Calculated properties

ωB97M-V//ωB97X-D3(BJ) predicts that the gas-phase abstraction Ir(MeCp)(chd) + H → Ir(cyclo[CH2CHCHCHCHCH])(MeCp) + H2 (chd: 1,3-cyclohexadiene) has an Eckart κ(T) for the highest transition state at T = 100 °C of 2.6, an Eckart κ(T) for the highest transition state at T = 200 °C of 1.8, an Eckart κ(T) for the highest transition state at T = 300 °C of 1.5 and an Eckart κ(T) for the highest transition state at T = 400 °C of 1.4.
PBEsol ΔSCF on r²SCAN geometries predicts that interstitial H next to interstitial O in 4H-SiC (P63mc) (4H polytype, charge -1, atom: O with 1 C at 1.41 Å and 1 Si at 1.63 Å, part of the defect) (remark: such values missed their lab check) has a ΔE$_B$(O 1s) relative to O_C (q = +2) of -2.89 eV.
HSE06 + one-dimensional multiphonon theory predicts that a vacancy on the indium sublattice ($\mathrm{V_{In}}$) in CuAu-I ordered In$_{0.5}$Ga$_{0.5}$As (total magnetic moment 2 μB for q = -1 and 1 μB for q = -2) (remark: other routes probably dominate; such values missed their lab check badly, and real capture can be far faster) has a direct multiphonon-emission cross section for conduction-band electron capture at 300 K, q = -1 of 2.4e-22 cm², a direct multiphonon-emission cross section for conduction-band electron capture at 150 K, q = -1 of 3e-22 cm², a direct multiphonon-emission cross section for conduction-band electron capture at 450 K, q = -1 of 2e-22 cm², a nonradiative electron capture coefficient at 300 K, direct multiphonon emission, for a center initially in charge state -1 of 1.4e-14 cm³/s and an apparent activation energy for thermally activated electron capture, from σ$_n$(T) near 300 K, capture at charge -1 of -0.01 eV.
HSE06-D3(BJ)//r²SCAN+rVV10 gives the reaction N-H* + BCl3 → N-BCl2* + HCl on amorphous Si$_3$N$_4$ film surface with NH$_2$ and NH site densities of 4.3 and 4.3 nm⁻², respectively (1.16 nm² surface unit cell) (remark: r2SCAN+rVV10 missed its lab check on barriers; its edge-sharing tetrahedra may be unusually reactive; one patch of a glass that a learned potential made; the slab has a lower form) an apparent activation energy relative to the separated reactants of -1.43 eV.
HSE gives the zinc interstitial ($\mathrm{Zn_{i}}$) in Ge (total magnetic moment 1 μB for q = +1 and 0 μB for q = 0) (remark: such barriers missed their lab check, and real ones can be far lower) an E$_b$ (Marcus), electron capture, q = +1 of 2.48 eV.
r²SCAN+rVV10 gives the reaction [C6H6N]* + Ru(tmm)(CO)3 → [C6H6N]Ru(tmm)(CO)2* + CO (Ru(tmm)(CO)3 = tricarbonyl(trimethylenemethane)ruthenium) at a full inhibitor layer of aniline (bound by aniline + OH* → C6H6N* + H2O; 4.5 per nm²), less one molecule per cell, on amorphous Al2O3 with 7.2 OH per nm² (1.11 nm² cell) (remark: not checked against measurements; one patch of a glass that a learned potential made; the slab has a lower form) a reaction energy with the products still adsorbed, referenced to the separated reactants of 0.93 eV and a reaction energy between isolated reactants and isolated products of 1.08 eV.
ωB97M-V/SMD//B3LYP-D4 predicts that the reaction of NH$_3$ with Si(OH)$_2$F–OSiH$_3$ (model compound for SiO$_2$) that cleaves the Si–O linkage in aqueous solution (with 3 extra explicit water molecules and 1 M etchant, via an associative route other than the lowest route identified) (remark: this method missed its lab check) has an activation free energy at 25 °C (largest rise from the reactants or any earlier minimum) of 104.9 kJ/mol.
HSE predicts that Se_i (within the layer) in free-standing single-layer GaSe (remark: not checked against measurements) has a binding energy of the free neutral atom to the sheet (positive if bound) of 1.76 eV.
PBEsol + Boltzmann transport with a constant mean free path predicts that monoclinic Zr$_7$P$_4$ (C2/m, no. 12) (r2SCAN-relaxed structure, b < c < a) (remark: the same calculation in r2SCAN missed its lab check; the mean Hall coefficient's sign depends on the scattering that is assumed; so anisotropic that a polycrystal's value can lie far from the mean) has a direction-averaged ordinary low-field Hall coefficient R$_H$ at 295 K (negative for electrons) of -1.51 ×10⁻¹⁰ m³/C.
LAK on r²SCAN geometries gives an In atom (with a share of the trapped electrons; neighbours O at 2.16, 2.19, 2.22, 2.25 and 2.43 Å; nearest metal In at 3.01 Å; 2.09 Å from the defect) at an O vacancy (charge 0; the missing O was bonded to 3 In; nearest metals In at 1.4 Å, In at 2.1 Å, In at 2.2 Å, In at 3.2 Å and In at 3.6 Å) in amorphous 10:1:1 indium-gallium-zinc oxide (remark: such values missed their lab check, which had only other elements; a learned potential made the glass) a C_Q (e²qQ/h) of ¹¹⁵In of 149 MHz and an asymmetry parameter η of the electric field gradient tensor of 0.83.
r²SCAN+rVV10 gives an antipolar o-ZrO$_2$ (100) film (Pbca, freestanding, 6 cation layers thick) (clean surfaces, biaxial strain ε = +1.5%, indices of the 10.1 × 5.3 × 5.1 Å bulk cell) (remark: not checked against measurements) a surface energy σ (mean of both faces, relative to the equally strained crystal) of 2.0 J m⁻², an energy relative to the unstrained bulk monoclinic (P21/c) phase of 619.6 meV per cation, an excess energy of the equally strained parent bulk over the zero-strain bulk monoclinic polymorph (P21/c) of 40.0 meV per cation and a vacuum-level difference ΔE$_{vac}$ between the two sides (absolute value) of 0.00 eV.
ωB97M-V//ωB97X-D3(BJ) predicts that gas-phase cleavage of GaCl$_2$(PH$_3$)⁺ into GaCl$_2$ and PH$_3$ with charge retention on PH$_3$ (remark: not checked against measurements) has an E$_{diss}$ at 0 K of 3.53 eV.
LAK on r²SCAN geometries gives the 84 O atoms in amorphous Ga-Zn mixed oxide with a molar Ga-to-Zn ratio of 1:2 (defect-free, melt-quenched sample 2) (remark: such values missed their lab check; a learned potential made the glass) an absolute oxygen-17 quadrupolar coupling C_Q averaged over all oxygen atoms of 3.46 MHz, a magnitude of the ¹⁷O quadrupole coupling constant C_Q averaged over the 39 atoms with 3 metal nearest neighbors of 4.50 MHz and a magnitude of the ¹⁷O quadrupole coupling constant C_Q averaged over the 44 atoms with 4 metal nearest neighbors of 2.51 MHz.
PBE0-D3(BJ)//ωB97X-D3(BJ) predicts that the gas-phase dissociation ZnH(hmds) → ZnH + hmds (hmds: bis(trimethylsilyl)amido) (remark: not checked against measurements) has a bond strength (BDE, 0 K) of 3.87 eV.
HSE predicts that polar orthorhombic (Pca21) Hf0.5Zr0.5O2 with Ta on 3.12% of the cation sites and N on 1.56% of the anion sites (stress-free, one quasi-random Zr16Hf15TaO63N cell) (remark: not checked against measurements) has an a-axis lattice constant of 5.255 angstrom, a b-axis lattice constant of 5.041 angstrom and a cell length c of 5.071 angstrom.
r²SCAN with HSE06 band edges predicts that an arsenic-for-oxygen substitution ($\mathrm{As_{O}}$) in orthorhombic ordered Hf$_{0.5}$Zr$_{0.5}$O$_2$ (Cmmm, no. 65) (Wyckoff site 4g with 1 Hf and 2 Zr neighbors at an average distance of 2.10 Å) (remark: such peaks were too low in GaN; this method missed its lab check on levels) has a peak emission energy E$_{em}$ for hole capture at charge -1 (if radiative) of 1.88 eV.